First-principles data

r²SCAN predicts that an O atom (bonded to 3 In; 2.88 Å from the defect) at an O vacancy holding one H (charge +1; as H on metal; the missing O was bonded to 3 In and 1 Ga; nearest metals Ga at 1.9 Å, In at 2.2 Å, In at 2.4 Å, In at 2.6 Å and Ga at 3.6 Å) in a-InGaZnO4 (remark: such values missed their lab check; a learned potential made the glass) has a quadrupole coupling C_Q of ¹⁷O of 4.18 MHz and a field-gradient asymmetry η of 0.56. r2SCAN+rVV10 gives tricarbonyl(trimethylenemethane)ruthenium adsorbed on a full inhibitor layer of (dimethylamino)trimethylsilane (bound by SiMe3(NMe2) + H* → SiC3H9* + C2H7N; 2.0 per nm²) on β-Si3N4(0001) surface with OH and NH densities of 6.0 and 6.0 nm⁻², respectively (1.50 nm² periodic slab model) (remark: the slab has a lower form) a shortest distance from the molecule's C to an inhibitor's H of 2.78 Å, a height of the precursor's Ru above the undisturbed layer's top heavy atom of 3.4 Å and a net Bader charge of the adsorbed molecule of 0.00 e. PBE0-D3(BJ)/SMD//B3LYP-D4 with no outer waters and a literature proton hydration energy gives the ionization of [Mg(NH2OH)(H2O)5]²⁺ in water to H⁺ and the conjugate base [Mg(NH2OH)(OH)(H2O)4]⁺ (ligand, in any protonation state: hydroxylamine) (remark: the same calculation in ωB97M-V/SMD missed its lab check; the method's mean absolute error on like measurements is 4.1 log units) a pKa at 25 °C of 9.1. RPBE on r2SCAN+rVV10 geometries predicts that a short-circuited metal-ferroelectric-metal stack of orthorhombic Pca2_1 ZrO2(001) with SrO-terminated SrVO3(001) on both sides (8 cation planes thick, cubic perovskite SrVO3 strained to fit the film, abrupt single-domain model, polarization counted from cubic fluorite) (remark: not checked against measurements; the electrode is strained by up to 6.3%; sensitive to spin) has an out-of-plane electric field in the film (negative if it opposes the polarization) of 1.4 MV/cm. PBE0-D3(BJ)/SMD//B3LYP-D4 with no outer waters and a literature proton hydration energy predicts that the dissociation of aqueous [ReO2(O2)(OH)(H2O)] into [ReO3(O2)]⁻, H⁺ and H2O (ligand, in any protonation state: peroxide) (remark: the same calculation in ωB97M-V/SMD missed its lab check; the method's mean absolute error on like measurements is 4.1 log units) has a pKa at 25 °C of -8.0. ωB97M-V//ωB97X-D3(BJ) predicts that the electron-induced loss of a singly charged chlorine cation from gas-phase TiCl(OH)3 leaving neutral Ti(OH)3 and 2 free electrons (remark: not checked against measurements) has a thermochemical threshold energy at 0 K of 17.05 eV. harmonic transition-state theory on rev-vdW-DF2 gives H-H bond scission in adsorbed H2 to give 2 H* on Mo(321) precovered by 13.5 H nm⁻² (periodic surface cell of 1.11 square nanometres) (remark: this method missed its lab check on clean surfaces' barriers) a log10 of the forward rate constant in s⁻¹ (200 °C) of 12.7, a log10 of the forward rate constant in s⁻¹ (300 °C) of 12.8, a log10 of the forward rate constant in s⁻¹ (400 °C) of 12.8, a log10 of the backward rate constant in s⁻¹ (300 °C, per site at unit coverages) of 7.5 and a log10 of the reaction probability per collision from the gas (300 °C, if the layer doesn't block it) of -0.7. TASK on r2SCAN geometries gives beryllium-doped InAs (F-43m) with a dopant concentration of 5.6×10²⁰ atoms/cm³ (3.12% of the indium replaced) (neutral dopants in a periodic supercell, lattice constants fixed at the undoped r2SCAN+rVV10 values, without SOC) (remark: not checked against measurements) a Fermi level below the valence band edge of 0.180 eV and a Fermi level below the conduction band edge of 0.868 eV. transition-state theory on r2SCAN+rVV10 gives the reaction Si2H6(g) → Si2H5* + H* (dissociative adsorption) at two bonded surface atoms (bare Si and bare Si) on otherwise hydrogen-terminated Si(110) surface (1.25 nm² simulation cell) (remark: this method missed its lab check on barriers) a log10 of the rate of crossing the barrier in s⁻¹ (from the gas at 1 Torr, per free site, 400 °C) of 2.4, a log10 of the rate of crossing the barrier in s⁻¹ (from the gas at 1 Torr, per free site, 600 °C) of 2.3, a log10 of the rate of crossing the barrier in s⁻¹ (from the gas at 1 Torr, per free site, 800 °C) of 2.2, a log10 of the rate of crossing the barrier in s⁻¹ (from the gas at 1 Torr, per free site, 1000 °C) of 2.2, a log10 of the rate constant of crossing the barrier in s⁻¹ (from the adsorbed state, 400 °C) of 10.0 and a log10 of the rate constant of crossing the barrier in s⁻¹ (from the adsorbed state, 600 °C) of 10.5. rev-vdW-DF2 predicts that the dissociation of adsorbed CH3C(CH)CH3 into adsorbed CH3C(C)CH3 and H on Ru(0001) has a C-H distance in the transition state (breaking bond) of 1.53 Å, a magnitude of the transition state's imaginary frequency (rigid slab) of 745 cm-1, a net Bader charge on the adsorbate in the transition state of -0.46 e and a zero-point correction to the forward barrier of -0.09 eV. r2SCAN+rVV10 on rescaled r2SCAN geometries predicts that H trapped at a vacancy of Al in TiAl [P4/mmm] (remark: not checked against measurements; run without spin, though r2SCAN would give the crystal moments) has a log10 of the vacancies per host atom needed to trap half of the H (100 °C) of -9.7, a log10 of the vacancies per host atom needed to trap half of the H (400 °C) of -5.6 and a log10 of the vacancies per host atom needed to trap half of the H (800 °C) of -3.7. ωB97M-V//ωB97X-D3(BJ) gives gaseous IrI(CO) (name: carbonyliodoiridium) (remark: a ground state's spin is unsure) a I 5p share of the orbital emptied by vertical ionization of 80 %, a Ir 5d share of the orbital emptied by vertical ionization of 13 % and a root-mean-square radius of the orbital emptied by vertical ionization of 2.0 Å. HSE predicts that interstitial Co in ZrO2 [P42/nmc] (with the pure elements as reservoirs) (remark: a lower state may be missing; a hybrid suits this metal reservoir poorly; not checked against measurements) has a formation energy with Fermi level at valence band top (charge +1) of -1.30 eV, a formation energy with Fermi level at valence band top (charge 0) of 4.04 eV and a formation energy with Fermi level at valence band top (charge -1) of 9.40 eV. r²SCAN predicts that wurtzite-structure AlN with 16.7% of its cation sites occupied by Lu (biaxially strained (+2%) (0001) film, single Al40Lu8N48 SQS, coherent polarization reversal through the layered hexagonal phase) (remark: the same calculation in r2SCAN+rVV10 missed its lab check; real films switch at far lower fields) has an intrinsic coercive field from the path's steepest slope (forward) of 25.2 MV/cm and an intrinsic coercive field from the path's steepest slope (backward) of 25.3 MV/cm. r2SCAN+rVV10 on rescaled rev-vdW-DF2 geometries gives O in place of one N atom 2.1 Å below the TiN(100) surface (remark: the same calculation in rev-vdW-DF2 missed its lab check on pure metals; run without spin, though it may be magnetic; reference state: run without spin, though it may be magnetic) a segregation energy (from the like site 4.3 Å deep, negative if this site is favored) of 0.39 eV. PBEsol + Boltzmann transport with a constant mean free path predicts that Ga10NiLa2 [I4/mmm, no. 139] (relaxed using the r2SCAN functional) (remark: not checked against measurements) has a transverse orbital magnetoresistance Δρ/ρ (averaged over three axes, with field times mean free path at 100 T nm) of 8.5 %, a transverse orbital magnetoresistance Δρ/ρ (averaged over three axes, with field times mean free path at 1000 T nm) of 170 %, a longitudinal orbital magnetoresistance Δρ/ρ (averaged over three axes, with field times mean free path at 100 T nm) of 4.0 % and a longitudinal orbital magnetoresistance Δρ/ρ (averaged over three axes, with field times mean free path at 1000 T nm) of 36 %. scalar-relativistic LDA predicts that an isolated pair of neutral F and Pb atoms (lowest electronic state found, spin-unrestricted) (remark: unlike r2SCAN's) has a net number of unpaired spins (0.35 Å apart) of 3, a net number of unpaired spins (0.6 Å apart) of 1 and a net number of unpaired spins (0.9 Å apart) of 1. B2GP-PLYP-D3(BJ)//ωB97X-D3(BJ) gives electron-induced heterolytic cleavage of gas-phase Al(NCO) into the Al cation and the NCO anion (remark: not checked against measurements) a thermochemical threshold energy at 0 K of 7.67 eV. optB88-vdW//rev-vdW-DF2 predicts that the reaction Si2H6* → SiH3SiH2* + H* on Si-terminated Mo3Si(110) (remark: the same calculation in rev-vdW-DF2 missed its lab check; an adsorbate has partly split; the barrier may be too low, as DFT didn't follow the whole path) has an activation barrier from the adsorbed reactant of 0.28 eV. RPBE predicts that Cu solute at the fcc Ir Σ5 (001) twist grain boundary (solute concentration at the boundary of 1 atom/0.74 nm²) (remark: only its sign in r2SCAN was checked against measurements) has a Rice-Wang change in the work of separation per solute atom (negative if embrittling) (solute left where the cleavage finds it) of -0.39 eV. scalar-relativistic r2SCAN gives an isolated neutral Ir–Pt atom pair (different orbitals for different spins, lowest state found) a net number of unpaired spins (0.45 Å apart) of 1, a net number of unpaired spins (0.5 Å apart) of 1, a net number of unpaired spins (0.6 Å apart) of 1, a net number of unpaired spins (0.8 Å apart) of 3, a net number of unpaired spins (0.9 Å apart) of 3 and a net number of unpaired spins (1 Å apart) of 3. LAK + Boltzmann transport with a constant mean free path predicts that WC-type ZrTe (relaxed using the r2SCAN functional) (remark: the same calculation in r2SCAN missed its lab check; its Fermi surface is small, so slight doping could change this greatly; a component's sign depends on the scattering that is assumed) has an ordinary weak-field Hall coefficient at 295 K (negative if electron-like) (field along a) of 153 ×10⁻¹⁰ m³/C, an ordinary weak-field Hall coefficient at 295 K (negative if electron-like) (field along c) of 0.026 ×10⁻¹⁰ m³/C and an ordinary weak-field Hall coefficient at 295 K (negative if electron-like) (averaged over directions) of 102 ×10⁻¹⁰ m³/C. rev-vdW-DF2//r2SCAN+rVV10 gives the reaction SiH3(g) + Cl* → SiH3Cl(g) (abstraction by a radical) at a surface Ge atom next to Ge on Cl/Si(001)-(2×1) (2.36 nm² simulation cell) (remark: not checked against measurements) an adsorption energy before reaction (negative if bound) of -0.20 eV, a reaction energy (from the separated reactants to the separated products) of -1.05 eV, a reaction energy (from the separated reactants to the adsorbed products, before desorption) of -1.32 eV and a desorption energy of the gaseous product of 0.26 eV. scalar-relativistic LDA gives an isolated pair of neutral Ca and Tc atoms (lowest electronic state found, classical scattering by the repulsive part of the potential, by centre-of-mass energy) (remark: not checked against measurements) a momentum-transfer cross section (at 100 eV) of 3.78 Å², a momentum-transfer cross section (at 300 eV) of 2.39 Å², a momentum-transfer cross section (at 1000 eV) of 1.30 Å² and a momentum-transfer cross section (at 3000 eV) of 0.644 Å².